* monoclinic HfO₂ in P2₁/c, (In_Hf–Hᵢ) defect complex, charge -1, spin 1/2, about C1 symmetry, nucleus: Hf with 7 O at 2.04 to 2.24 Å, 3.54 Å from the atom with the most spin: r2SCAN on HSE06 geometries (remark: this charge is never the stable one) integrated spin magnetization in the atom's Voronoi volume 0.013 electrons
* alpha-quartz SiO₂, (S_O–Naᵢ) defect complex, charge 0, spin 1/2, about C1 symmetry, nucleus: Si with 4 O at 1.59 to 1.62 Å, 3.14 Å from the atom with the most spin: DD-PBE0 on HSE06 geometries integrated spin magnetization in the atom's Voronoi volume 0.011 electrons